tetragonal KLiMgSiS4(101) surface (space group I-4)
functional: r2SCAN+rVV10
remark: perhaps lowered by a distortion
surface energy γ: 0.54 J/m^2